Computed values

gaseous NbHEt4 (name: tetraethylhydridoniobium) was studied in ωB97M-V//ωB97X-D3(BJ) (remark: not checked against measurements), where its vertical ionization energy equals 8.43 eV, its adiabatic ionization potential with rearrangement of the cation equals 5.71 eV, its E(neutral) − E(anion) with both at the neutral equilibrium geometry equals 0.07 eV, its adiabatic electron affinity equals 0.94 eV and its E(neutral) − E(anion) at the anion's equilibrium geometry equals 1.31 eV.